detailed balance with unit sticking on optB88-vdW//rev-vdW-DF2 run on CH3C(CH2)CH3 on W(110) (remark: the same calculation in rev-vdW-DF2 missed its lab check on binding energies) finished: log10 k_des (s⁻¹) at 200 °C = 0.7, log10 k_des (s⁻¹) at 300 °C = 3.7, log10 k_des (s⁻¹) at 400 °C = 5.8
HSE06 on r²SCAN geometries run on amorphous InZnO_x (In/Zn = 5/1), O atom (bonded to 3 In; 1.34 Å from the defect) at interstitial H (charge -1; as a hydroxyl; nearest metals In at 2.7 Å, In at 2.8 Å, In at 2.8 Å, In at 2.8 Å and In at 2.9 Å) (remark: such values missed their lab check; a learned potential made the glass; metals trap two of the electrons, and in HSE06 such forms are almost never as stable as charge +1; includes a lasting rearrangement of the glass; the sign means little, as η is near 1) finished: ¹⁷O C_Q = 1.41 MHz
r²SCAN on r²SCAN+rVV10 geometries run on phosphosilicate glass with one P to eight Si (modelled as Si32P4O74), reaction P=O + NH3 → P(NH2)-OH of one molecule with one P=O bond, at one 1.45 Å bond picked for a low transition state and for a low product, with the attacked P bonded to 4 O, and the double bond's O to 1 P (remark: barely checked against measurements; the glass is a bond-switching model; probably about 0.2 eV too low, to judge by coupled cluster on molecules) finished: E(TS) − E(free molecule) − E(empty glass) = 1.49 eV
r²SCAN + SOC + Boltzmann transport with a constant mean free path run on LaSn (space group Cmcm), r2SCAN structure, axes c < a < b (remark: not checked against measurements) finished: transverse orbital magnetoresistance ratio averaged over three axes for field times mean free path of 100 T nm = 1.2 %, transverse orbital magnetoresistance ratio averaged over three axes for field times mean free path of 1000 T nm = 38 %, longitudinal orbital MR ratio [ρ(B) − ρ(0)]/ρ(0) at Bℓ = 100 T nm, three-axis mean = 0.55 %, longitudinal orbital MR ratio [ρ(B) − ρ(0)]/ρ(0) at Bℓ = 1000 T nm, three-axis mean = 21 %
B2GP-PLYP-D3(BJ)//ωB97X-D3(BJ) run on electron-induced heterolytic cleavage WOCl → WCl⁺ + O⁻ in the gas phase (remark: not checked against measurements) finished: thermochemical threshold at 0 K = 14.25 eV
r²SCAN run on amorphous In-Zn oxide (In:Zn = 1:3), Zn atom (bonded to 4 O; 3.81 Å from the defect) at an O vacancy holding two H (charge 0; as two H on metals; the missing O was bonded to 2 In and 2 Zn; nearest metals Zn at 1.9 Å, Zn at 2.3 Å, In at 2.4 Å, In at 2.6 Å and Zn at 2.7 Å) (remark: such values missed their lab check; a learned potential made the glass; includes a lasting rearrangement of the glass) finished: C_Q(⁶⁷Zn) = 25.1 MHz, EFG asymmetry parameter η = 0.60
rev-vdW-DF2 run on Rh–ligand bond breaking in Rh(CH3CH(CH2)CH3)F3* to produce RhF3* + CH3CH(CH2)CH3* on the Al/Rh-terminated RhAl(110) slab (remark: this method missed its lab check; an earlier saddle may be higher) finished: forward barrier E_a,fwd, referenced to the adsorbed reactant = 1.16 eV
ωB97M-V/SMD//B3LYP-D4 with 12 explicit outer waters run on reaction [VO2Cl(H2O)3] + Cl⁻ + H⁺ ⇌ [VOCl2(OH)(H2O)2] + H2O in aqueous solution (remark: not checked against measurements, and ωB97M-V/SMD's mean absolute error on binding constants is 1.8 log units; a species may have a lower form) finished: logarithmic equilibrium constant log K at 25 °C = -2.8, standard reaction free energy ΔG° at 25 °C = 16.0 kJ mol⁻¹
HSE06 on r²SCAN geometries run on ruthenium interstitial in amorphous Zr2Al2O7, charge 0, mean over cells (remark: not checked against measurements; a learned potential made the glass) finished: ΔE‡ for 10 Å migration from the lowest-energy site = 2.60 eV
r²SCAN+rVV10 run on model Ru native oxide: disordered RuO2 overlayer on Ru(0001), 3.8 OH per nm², reaction [C4H9S]* + Ru(tmm)(CO)3 → [C4H9S]Ru(tmm)(CO)2* + CO (Ru(tmm)(CO)3 = tricarbonyl(trimethylenemethane)ruthenium) at a full inhibitor layer of butanethiol (bound by BuSH + OH* → C4H9S* + H2O; 3.8 per nm²), less one molecule per cell,, 1.57 nm² cell (remark: not checked against measurements; an unconfirmed saddle; its electronic state is in doubt; one patch of a glass that a learned potential made; the reference layer relaxed to a lower form) finished: transition-state energy referenced to the reactants at infinite separation = 1.45 eV
rev-vdW-DF2 run on formation of CH3CC* and H* from CH3CCH* on the Mo/N-terminated β-Mo2N(001) slab (remark: this method missed its lab check) finished: forward barrier E_a,fwd, referenced to the adsorbed reactant = 0.41 eV, transition-state energy referenced to the vapor-phase reactant = -2.39 eV
BEEF-vdW + harmonic transition-state theory on rescaled rev-vdW-DF2 geometries and vibrations run on hydrogen outdiffusion at the rhodium (111) surface, the most weakly bound atom of an adsorbed layer of 10.6 H atoms/nm² (6 per cell), with the others left on the surface, from its most stable site up to 2.15 Å deep to that on the surface, no tunneling (remark: not checked against measurements) finished: decimal logarithm of the rate constant k in reciprocal seconds at 200 °C = 10.9, decimal logarithm of the rate constant k in reciprocal seconds at 300 °C = 11.2, decimal logarithm of the rate constant k in reciprocal seconds at 400 °C = 11.5
ωB97M-V//r²SCAN+rVV10 run on H-covered 4H-SiC(000-1) surface with steps one bilayer high, reaction CH3(g) + H* → CH4(g) (abstraction by a radical) at a surface Si atom at a step's edge, 2.62 nm² cell (remark: not checked against measurements) finished: adsorption energy before reaction, E(adsorbed) − E(separated) = -0.15 eV, ΔE_rxn from the separated reactants to the separated products = -0.71 eV, product-complex energy relative to the separated reactants (products adsorbed, not yet desorbed) = -0.88 eV, energy needed to release the adsorbed product into the gas phase = 0.17 eV
HSE06 on r²SCAN+rVV10 geometries run on polar orthorhombic (Pca21) HfO2 with Sc on 12.5% of the cation sites and compensating vacancies on 3.12% of the O sites, (111) film at +2% biaxial strain, one quasi-random Hf28Sc4O62 cell (remark: not checked against measurements) finished: calculated band gap (counting any defect levels) = 5.20 eV
r²SCAN run on one H atom captured in an O vacancy in a-InGaZnO_x (In:Ga:Zn = 1:2:1), mean over sites (remark: a learned potential made the glass; not checked against measurements; in r2SCAN it would probably ionise first at some sites) finished: E_a,min of the single hop from H on metal to hydroxyl, q = +1 = 1.25 eV, lowest saddle-point energy relative to the initial site for one H hop between metals, q = +1 = 1.61 eV
transition-state theory on ωB97M-V//r²SCAN+rVV10 run on amorphous Al2O3 with 7.2 OH per nm², reaction OH* + Hthd → thd* + H2O (Hthd = 2,2,6,6-tetramethyl-3,5-heptanedione (enol)), 2.22 nm² cell, gas at 10 Pa (remark: not checked against measurements; one patch of a glass that a learned potential made; the slab has a lower form) finished: E_a,des of the gaseous product at 250 °C (Arrhenius) = 0.69 eV, log10(k_des/s⁻¹) of the gaseous product at 250 °C = 10.2